Calculated properties

When a (100)-oriented surface of ScSnTe (P4/nmm) (thickness t = 10.1 Å) is calculated with PET-MAD-S 1.6 (machine-learned potential), the surface energy σ is 0.84 J/m². When a (001)-oriented surface of YbPdZn (Pnma) (thickness t = 7.8 Å) is calculated with r2SCAN, the surface energy σ is 1.24 J/m². When the (010) surface of Cu7Zn2Ga2 (Imm2) (16.2 Å film) is calculated with r2SCAN, the surface energy σ is 1.33 J/m². When a (10-11)-oriented surface of La4Zn2In (R-3m) (thickness t = 8.9 Å) is calculated with BEEF-vdW (remark: doubtful: it includes the strain energy of another functional's geometry), the surface energy σ is 0.87 J/m². We ran MACE-MPA-0 (machine-learned potential) on the (100) surface of Mg2CdZn2S5 (I-4m2) (7.8 Å film) and found that its surface energy σ is 0.44 J/m². When the (101) surface of TaW6 (I4/mmm) (9.4 Å film) is calculated with PET-OMAD-S (machine-learned potential), the surface energy σ is 4.05 J/m². When a (100)-oriented surface of Cs5F4Cl (C2/m) (thickness t = 12.5 Å) is calculated with PET-MAD-S 1.6 (machine-learned potential), the surface energy σ is 0.22 J/m². When the (100) surface of Au2Ag (Cmcm) (10.2 Å film) is calculated with PET-OMAD-S (machine-learned potential), the surface energy σ is 1.19 J/m². We ran HSE06 on the (010) surface of Na2ZnPH (P21/m) (9.9 Å film) and found that its surface energy σ is 0.52 J/m². When a (010)-oriented surface of ordered Sc0.6In0.2Ga0.2N (Imm2) (thickness t = 9.0 Å) is calculated with LDA (remark: doubtful: it includes the strain energy of another functional's geometry), the surface energy σ is 1.30 J/m². We ran HSE06 on the (010) surface of BiVO4 (Pbcn) (17.8 Å film) and found that its surface energy σ is 0.22 J/m². When a (001)-oriented surface of iron trialuminide (FeAl3) (P4_2/mnm) (thickness t = 15.7 Å) is calculated with PET-OMat-S (machine-learned potential), the surface energy σ is 2.05 J/m². When the (100) surface of Na4GaI5 (C2/m) (19.7 Å film) is calculated with SCAN (remark: doubtful: it includes the strain energy of another functional's geometry), the surface energy σ is 0.30 J/m². When a (001)-oriented surface of Pt4Cu5 (I4/mmm) (thickness t = 3.8 Å) is calculated with GAM (remark: doubtful: it includes the strain energy of another functional's geometry), the surface energy σ is 1.59 J/m². When a (11-20)-oriented surface of ordered Cd0.8Zn0.2Se (R3m) (thickness t = 8.5 Å) is calculated with r2SCAN, the surface energy σ is 0.34 J/m². When a (100)-oriented surface of Ca2AsH (P4/nmm) (thickness t = 10.9 Å) is calculated with PBEsol, the surface energy σ is 0.68 J/m².